Simulation summary

V2BC (Cmcm), (101) surface / r²SCAN / work function φ: 4.45 eV
CsCuSe2(001) (Pmmm) / r²SCAN / work function φ: 2.86 eV
As4BeCdGe2(103) (I-42m) / r²SCAN+rVV10 / work function φ: 4.55 eV
B2 ScMg (Pm-3m), (210) surface / r²SCAN / work function φ: 3.46 eV
InLiMg(10-11) (P6_3/mmc) / r²SCAN / work function φ: 3.40 eV
CsMo6Se7(10-11) (R-3) / r²SCAN / work function φ: 4.46 eV
GeTa(001) (Pnma) / r²SCAN / work function φ: 4.26 eV
GaSr2(401) (C2/m) / r²SCAN+rVV10 / work function φ: 2.59 eV
HfN4Ti4(101) (C2/m) / r²SCAN / work function φ: 3.01 eV
La2Rh2Sn(11-3) (C2/c) / r²SCAN / work function φ: 3.24 eV
Nd2Pt2O7 (Fd-3m), (211) surface / r²SCAN / work function φ: 4.98 eV
Au4Pa3Zn2(100) (C2/m) / r²SCAN+rVV10 / work function φ: 3.62 eV
Pt5InP (P4/mmm), (113) surface / r²SCAN / work function φ: 5.18 eV
Pd5In3 (Pbam), (010) surface / r²SCAN / work function φ: 4.42 eV
Zr2GeTe (P63/mmc), (0001) surface / r²SCAN+rVV10 / work function φ: 4.61 eV
sudburyite (PdSb) (P63/mmc), (10-10) surface / GGA-PBEsol / work function φ: 4.62 eV
SbSc2Te(10-17) (R-3m) / r²SCAN+rVV10 / work function φ: 3.82 eV
Ti2Zr(11-22) (P6/mmm) / r²SCAN / work function φ: 3.72 eV
N3Y2Zr2(201) (C2/m) / r²SCAN / work function φ: 3.17 eV
N2Zr5(311) (C2/c) / r²SCAN / work function φ: 3.32 eV
Cs6HgO2(10-11) (P-31m) / r²SCAN+rVV10 / work function φ: 1.87 eV
N2Nd3(0001) (P-3m1) / r²SCAN / work function φ: 3.50 eV
ErGe2Ir(001) (Immm) / r²SCAN / work function φ: 2.89 eV
Au2Pt7(11-20) (P-31m) / r²SCAN+rVV10 / work function φ: 5.62 eV
MoW3(331) (Fm-3m) / r²SCAN / work function φ: 4.39 eV
PdTi2V(102) (P4/mmm) / r²SCAN / work function φ: 4.25 eV
Mo7Tc(112) (P4/mmm) / r²SCAN / work function φ: 4.57 eV
In4MgNi(103) (I4/mcm), spin polarisation off / r²SCAN+rVV10 / work function φ: 4.11 eV
Al6MoZr(111) (P4/mmm) / r²SCAN / work function φ: 4.14 eV
OSc5(100) (C2/c) / r²SCAN / work function φ: 2.93 eV
Ni2Sc2Zn(221) (P4/mbm), spin polarisation off / r²SCAN / work function φ: 3.37 eV
gamma-TiAl (P4/mmm), (100) surface / r²SCAN / work function φ: 4.37 eV